DFT results

PET-OMAD-S (machine-learned potential) predicts that Al₂PAs (P4̄m2) has a bulk modulus K of 76 GPa.

PET-MAD-S 1.6 (machine-learned potential) predicts that Sc₄Cu₃Au (Im3̄m) has a bulk modulus K of 86 GPa.

PBEsol predicts that NiCu₂Al (F4̄3m) has a bulk modulus K of 169 GPa.

LDA predicts that MgZnSn (F4̄3m) has a bulk modulus K of 61 GPa.